Task: estimate the mBEEF result for TiIr2Al [Fm-3m].
Answer: mean density of states in a window of roughly ±0.2 eV centred on E_F 1.141 states/eV per atom and Fermi velocity averaged over the Fermi surface 2.174 10⁵ m/s

Q: What does DFT-r2SCAN give for MgCdO2 [R3m] (at 4 GPa)?
A: The volume per atom is 13.5 Å3/atom.

Task: estimate the HISS result for PdAuSn [I4mm] (cell parameters taken from AgAuSn).
Answer: mean density of states in a window of roughly ±0.2 eV centred on E_F 0.332 states/eV per atom

Q: What does DFT-r2SCAN give for Rb₃Ag₃Sb₂ [R3̄m]?
A: The direction-averaged hole mass m_h (harmonic mean) is 0.704 m0.